amorphous InGaZnO4 of low density (5.24 g/cm³), O atom (bonded to 2 Ga and 1 Zn; 2.90 Å from the defect) at an O vacancy holding two H (charge 0; as two H on metals; the missing O was bonded to 2 Ga and 1 Zn; nearest metals Zn at 1.7 Å, Ga at 2.0 Å, Ga at 2.7 Å, Zn at 2.8 Å and Zn at 3.5 Å) by LAK on r2SCAN geometries (remark: such values missed their lab check; a learned potential made the glass; includes a lasting rearrangement of the glass) → quadrupole coupling C_Q of ¹⁷O -4.70 MHz